## C on Si's site near the interface of nitrided SiO2 on 4H-SiC(11-20), 2.3 Å into the 4H-SiC from interface 1, at a site bonded to 3 C + 1 N
r²SCAN results
remark: one site in one model; the same calculation in HSE06 missed its lab check
effective Hubbard correlation energy U of the defect at charge 0: 3.29 eV
effective Hubbard correlation energy U of the defect at charge -1: 0.19 eV

## In on Al's site near the interface of Al2O3 on As-terminated In0.5Ga0.5As(001), a-Al₂O₃, 0.4 Å from interface 1 = upper As-terminated In₀.₅Ga₀.₅As(001) surface in contact with Al₂O₃, 4×O coordination
HSE06 results
remark: one site in one model; includes a wider rearrangement of the stack; not converged with the cell's size; this method missed its lab check
effective Hubbard correlation energy U of the defect at charge -1: -0.56 eV

## silicon vacancy (V_Si) in the vicinity of the Si(001)-Si₂N₂O interface, depth 7.8 Å in Si (interface 1), site coordinated by 4 Si
TASK results
remark: one site in one model; a nearby site is lower; a lower state of another sort isn't counted; the same calculation in HSE06 missed its lab check
effective Hubbard correlation energy U of the defect at charge +1: 0.12 eV
effective Hubbard correlation energy U of the defect at charge 0: 0.85 eV
effective Hubbard correlation energy U of the defect at charge -1: 0.27 eV

## vacant O site near the interface between SiO₂ and relaxed Si₀.₂₅Ge₀.₇₅(001), at a depth of 1.5 Å in amorphous SiO₂ from interface 1, 2-fold coordinated by Si
r²SCAN results
remark: one site in one model; not converged with the cell's size; the same calculation in HSE06 missed its lab check
effective Hubbard correlation energy U of the defect at charge +1: -1.49 eV